Calculated properties

| Formula | Space group | System | Theory | Remark | Result |
|---|---|---|---|---|---|
| In3 Pd2 | P-3m1, #164 | Tl$_{\mathrm{In}}$ center (11-fold site), 1 in 27 | SG4 | - | density of electronic states g(E) within roughly 0.4 eV on either side of the Fermi level 0.270 states/eV per atom |
| Sr3Rh8B6 | Fmmm | - | HSE06 | - | density of electronic states g(E) within roughly 0.4 eV on either side of the Fermi level 0.208 states/eV per atom |
| Co1 Fe1 Ti1 V1 | F-43m, #216 | Zr$_{\mathrm{Ti}}$ center, 1 in 8 | r²SCAN+rVV10 | doubtful | density of electronic states g(E) within roughly 0.4 eV on either side of the Fermi level 0.778 states/eV per atom; spin polarization near the Fermi level 53.38 %; net spin magnetic moment per cell 14.31 Bohr magnetons; highest spin magnetic moment among all atomic sites 1.622 Bohr magnetons |
| Fe1 Ir1 Rh1 Sc1 | F-43m, #216 | Ir$_{\mathrm{Sc}}^{0}$ center, 32-atom cell | r2SCAN | - | density of electronic states g(E) within roughly 0.4 eV on either side of the Fermi level 0.501 states/eV per atom; spin polarization near the Fermi level -27.20 %; net spin magnetic moment per cell 36.07 Bohr magnetons; highest spin magnetic moment among all atomic sites 3.464 Bohr magnetons |
| Pd1 Ru1 Zr2 | P4/mmm, #123 | V$_{\mathrm{Ru}}^{0}$ center, 32-atom cell | HSE06 | - | density of electronic states g(E) within roughly 0.4 eV on either side of the Fermi level 0.677 states/eV per atom |
| Hf2 O1 | Pnnm, #58 | - | r²SCAN+rVV10 | - | density of electronic states g(E) within roughly 0.4 eV on either side of the Fermi level 0.316 states/eV per atom |
| C3 Si8 Sn3 | Cm, #8 | V$_{\mathrm{Si}}^{0}$ center (site 3 of 8), 42-atom cell | HISS | - | density of electronic states g(E) within roughly 0.4 eV on either side of the Fermi level 0.172 states/eV per atom |
| La1 Ru3 Ta2 | P4/mmm, #123 | Ru$_{\mathrm{i}}^{0}$ center, 24-atom cell | HSE06 | - | density of electronic states g(E) within roughly 0.4 eV on either side of the Fermi level 0.481 states/eV per atom |